splitting of chemisorbed CHCHCHCHCC into adsorbed CCHCHCHCC and a hydrogen adatom on Si-terminated WSi₂(112) with the tetragonal structure
functional: optB88-vdW//rev-vdW-DF2
remark: not checked against measurements; the surface itself rearranges
surface reaction energy ΔE, each adsorbate in its own cell: 0.03 eV

the reaction SiC* → C* + Si* on Ru(0001)
functional: RPBE//rev-vdW-DF2
remark: not checked against measurements
surface reaction energy ΔE, each adsorbate in its own cell: -0.24 eV

a-SiO₂ with a surface OH coverage of 4.1 per nm², reaction [C2H3O2]* + Hf(NMe2)4 → NMe2* + [C2H3O2]Hf(NMe2)3 (Hf(NMe2)4 = tetrakis(dimethylamido)hafnium) at a full inhibitor layer of acetic acid (bound by AcOH + OH* → C2H3O2* + H2O; 3.4 per nm²), surface cell area 1.45 nm²
functional: ωB97M-V//r2SCAN+rVV10
remark: not checked against measurements; one patch of a glass that a learned potential made; the slab has a lower form
energy of the adsorbed products relative to the separated reactants: -1.93 eV
ΔE, separated reactants → separated products: -0.78 eV

reaction cyclo[C(CH3)CH2CH2CHCH]* → MeCpH* + H* on Rh(111), MeCpH: 1-methylcyclopentadiene
functional: rev-vdW-DF2
remark: not checked against measurements
surface reaction energy ΔE, each adsorbate in its own cell: -0.43 eV

O-terminated TiN(111) with 1 ML O on the sites of the next N layer and H on 1/3 of the O atoms, reaction OH* + BuPO3H2 → O2P(OH)Bu* + H2O (BuPO3H2 = butylphosphonic acid), surface cell area 0.93 nm²
functional: rev-vdW-DF2//r2SCAN+rVV10
remark: not checked against measurements
ΔE, separated reactants → separated products: -0.42 eV

scission of surface-bound CH₃CH into surface-bound CH₃ and CH on the Co/Si termination of CoSi(100)
functional: rev-vdW-DF2
remark: not checked against measurements
surface reaction energy ΔE, each adsorbate in its own cell: 0.14 eV

Si(100)-(2×1) with two H per dimer, one on each dimer atom, reaction Mo(MeCp)(CO)2(NO) → MoC8H7NO3* (in which the surface's Si-Si bond parts; Mo(MeCp)(CO)2(NO) = dicarbonyl(methylcyclopentadienyl)(nitrosyl)molybdenum), surface cell area 1.18 nm²
functional: optB88-vdW//r2SCAN+rVV10
remark: not checked against measurements; other bonds change too
energy of the adsorbed products relative to the separated reactants: -0.93 eV

dissociation of MoN(CO)* into MoN* and CO* on Mo/N-terminated β-Mo₂N(001)
functional: r2SCAN+rVV10//rev-vdW-DF2
remark: this method puts whole depositions too far uphill
surface reaction energy ΔE, each adsorbate in its own cell: 0.08 eV

loss of one H atom from adsorbed CH₃NCH₂ to the surface, forming CH₃NCH* and H*, on Al-terminated Al₃Ti(110)
functional: rev-vdW-DF2
remark: not checked against measurements
surface reaction energy ΔE, each adsorbate in its own cell: 0.15 eV

splitting of surface-bound H₂O into adsorbed OH and one hydrogen adatom on the silicon-terminated (112) face of tetragonal MoSi₂ precovered with 7.3 oxygen atoms per square nanometer, supercell area of 1.24 nm²
functional: r2SCAN+rVV10//rev-vdW-DF2
remark: not checked against measurements; the surface itself rearranges; the layer rearranges into a lower form than its reference; the layer has a lower arrangement that the search missed; may include a further rebuilding of the surface
surface reaction energy ΔE, each adsorbate in its own cell: -1.64 eV

amorphous InGaZnO₄ surface with 6.9 OH nm⁻², etch step *Zn + *OH + HCl(g) → *Zn-Cl + H2O(g) (HCl turning OH into H2O, with its Cl going to Zn), 1.16 nm² supercell
functional: RPBE//r2SCAN+rVV10
remark: not checked against measurements; one patch of a glass that a learned potential made; the surface is metastable, as it has a lower form
ΔE_rxn (separated reactants → separated products, most favourable site found): -0.71 eV

surface reaction H₂O(ads) + Cl(ads) → HCl(ads) + OH(ads) on Si-terminated IrSi(011) (lattice parameters b < a < c)
functional: optB88-vdW//rev-vdW-DF2
remark: not checked against measurements
surface reaction energy ΔE, each adsorbate in its own cell: 0.42 eV

Ir–ring bond cleavage in adsorbed Ir(cyclo[CCHCHCHCH]) on Ir(211), giving Ir* and cyclo[CCHCHCHCH]*
functional: rev-vdW-DF2
remark: this method puts whole depositions too far uphill
surface reaction energy ΔE, each adsorbate in its own cell: 0.27 eV

H-covered Ge(001)-2×1, reaction H* + H* → H2(g) (recombinative desorption; both atoms leave one Ge atom) with both atoms from the first of two neighbouring top atoms that aren't dimerised (GeH-H and SnH-H), 2.56 nm² supercell
functional: HSE06-D3(BJ)//r2SCAN+rVV10
remark: not checked against measurements
reaction energy to the separated products: 0.72 eV
ΔEr to the adsorbed product state, prior to desorption: 0.88 eV

acac ligand loss from Zn(acac)* to give Zn* + acac* on Cu(111), acac: acetylacetonate
functional: RPBE//rev-vdW-DF2
remark: this method puts whole depositions too far uphill
surface reaction energy ΔE, each adsorbate in its own cell: 1.35 eV

SiCl_ads + H_ads → HCl_ads + Si_ads on nickel-terminated δ-Ni₂Si(100) (lattice constants b < a < c)
functional: rev-vdW-DF2
remark: not checked against measurements; the surface itself rearranges
surface reaction energy ΔE, each adsorbate in its own cell: 0.86 eV